crystal, system, functional, remark, saddle-point energy with respect to the gaseous reactant [eV]
reaction Ru(PhEt)(chd)* → Ru(cyclo[CH2CHCHCHCHCH])(PhEt)* + H* on Ru(0001) precovered with 7.5 CO per nm², "1.59 nm² cell, PhEt: ethylbenzene, chd: 1,3-cyclohexadiene", r2SCAN+rVV10//rev-vdW-DF2, the same calculation in rev-vdW-DF2 missed its lab check on clean surfaces' barriers; any barrier to entering the layer is left out, -1.56
dissociation of adsorbed HI into adsorbed H and I on Mo(110) with 1.8 preadsorbed CH₂CHCHCH₂ per nm², 1.12 nm² cell, RPBE//rev-vdW-DF2, the layer has a lower arrangement that the search missed; any barrier to entering the layer is left out; the saddle is mainly another motion than the bond's breaking, -0.08
the reaction Al(CH3)3* → Al(CH3)2* + CH3* on Rh(211) precovered with 1.7 acac per nm², "1.78 nm² cell, acac: acetylacetonate", optB88-vdW//rev-vdW-DF2, "the same calculation in rev-vdW-DF2 missed its lab check on clean surfaces' barriers; any barrier to entering the layer is left out; only an estimate, as no saddle converged", -2.21
the reaction Ir(MeCp)(chd)* → Ir(MeCp)* + chd* on Ir(211) precovered with 7.7 O per nm², "1.82 nm² cell, chd: 1,3-cyclohexadiene", RPBE//rev-vdW-DF2, "the barrier may be far too high, as the path may not begin at the reactant's lowest pose; any barrier to entering the layer is left out; DFT didn't follow the whole path; the top lies below the separated reactants or products", 0.40
"H transfer from adsorbed SiHCl₃ to the surface, leaving adsorbed SiCl₃, on Si-terminated C54-TiSi₂(111) already bearing 4.4 CH₃CH(CH₃)O per square nanometer", 1.36 nm² cell, RPBE//rev-vdW-DF2, "the layer has a lower arrangement that the search missed; the barrier may be too high, as the path starts above the reactants' lowest state; the surface itself rearranges; counts from the reactant's rearranged layer; the top may be too high, as its layer is in a higher form than the reactant's; the search may have missed a lower arrangement of the layer; the barrier may be too low, as DFT didn't follow the whole path", 2.43
TaI₅* → TaI₄* + I* on the Si-terminated TaSi₂(101̄2) surface with 6.5 CH₃/nm² preadsorbed, 1.53 nm² cell, rev-vdW-DF2, this method missed its lab check on clean surfaces' barriers; the surface itself rearranges; any barrier to entering the layer is left out, -0.64